Q: What does PBE0-D3(BJ) give for the gas-phase reaction BiMe3 + HF → BiMe2F + CH4 (remark: not checked against measurements)?
A: The ΔH(298 K) of reaction is -75.5 kJ/mol and the entropy change of the reaction at 298 K and 1 bar is 6 J/(mol K).

Q: What does CCSD(T)//ωB97X-D3(BJ) give for the homogeneous gas-phase reaction of MoO2Br2 with SiH3N(CH3)2 producing MoO2(N(CH3)2)Br with release of SiH3Br (remark: not checked against measurements)?
A: The molar reaction enthalpy ΔrH at T = 298 K is -25.0 kJ/mol.

Task: estimate the CCSD(T)//PBE0-D3(BJ) result for the gas-phase reaction Ti(C5Me5)(OMe)3 + H2O → Ti(OH)(OMe)3 + C5Me5H (remark: not checked against measurements).
Answer: ΔH(298 K) of reaction 33.0 kJ/mol

Task: estimate the PW6B95-D3(BJ)//ωB97X-D3(BJ) result for the gas-phase formation of Al(CH3)2I and HCl from Al(CH3)2Cl and HI by protonolysis.
Answer: molar reaction enthalpy ΔrH at T = 298 K 12.7 kJ/mol

Q: What does PW6B95-D3(BJ)//ωB97X-D3(BJ) give for the gas-phase insertion Al(CH3CH(CH3)O)(CH3)2 + SiCl2 → Al(CH3CH(CH3)O)(SiCl2CH3)(CH3)?
A: The molar reaction enthalpy ΔrH at T = 298 K is -155.1 kJ/mol.

Task: estimate the ωB97M-V//PBE0-D3(BJ) result for the gas-phase reaction AsH2Cl → AsH + HCl (remark: not checked against measurements).
Answer: ΔH(298 K) of reaction 165.4 kJ/mol, Gibbs free energy change of the reaction at 298 K and 1 bar 128 kJ/mol, Gibbs free energy change of the reaction at 500 K and 1 bar 102 kJ/mol and Gibbs free energy change of the reaction at 700 K and 1 bar 76 kJ/mol

Q: What does ωB97M(2)//PBE0-D3(BJ) give for the gas-phase reaction WF6 → WF5 + F?
A: The enthalpy change for the reaction at 298 K is 490.4 kJ/mol.

Task: estimate the ωB97M-V//PBE0-D3(BJ) result for the gas-phase reaction Sc(dmap)3 + H2O → Sc(OH)(dmap)2 + Hdmap (dmap: 1-dimethylamino-2-propoxo) (remark: not checked against measurements).
Answer: ΔH(298 K) of reaction 14.6 kJ/mol, Gibbs free energy change of the reaction at 298 K and 1 bar -8 kJ/mol, Gibbs free energy change of the reaction at 500 K and 1 bar -24 kJ/mol and Gibbs free energy change of the reaction at 700 K and 1 bar -40 kJ/mol